Q: What does r2SCAN+rVV10 give for the reaction O-Ni(acac)* + H2S → O-Ni(SH)* + Hacac (co-reactant's ligand exchange; following O-H* + Ni(acac)2 → O-Ni(acac)* + Hacac; the grafted Ni is bonded to one O and one OH of the surface) on α-cristobalite SiO2(101) with 4.9 single Si-OH groups per nm² (1.63 nm² supercell) (remark: this method missed its lab check on barriers)?
A: The barrier height referenced to the adsorbed state is 0.43 eV, the ETS relative to separated reactants is -0.15 eV, the reverse barrier from the adsorbed products is 0.10 eV and the effective energy barrier including the desorption step (largest climb from any state to any later state) is 1.42 eV.

Q: What does ωB97M-V/SMD//B3LYP-D4 give for the aqueous cleavage of the Si-Ge bond of Si(GeH3)(OH)2-GeH3 (a cluster model of SiGe) by HF (no further explicit waters, etchant at 1 mol/L, direct path with no adduct) (remark: this method missed its lab check)?
A: The Gibbs free energy of the reactant complex relative to the separated reactants at 25 °C is 5.5 kJ mol⁻¹, the Gibbs free energy of the transition state (Si–F formation, Si–Ge cleavage and H transfer) relative to the separated reactants at 25 °C is 156.5 kJ mol⁻¹ and the ΔG of the product complex vs. separated reactants (25 °C) is -121.1 kJ mol⁻¹.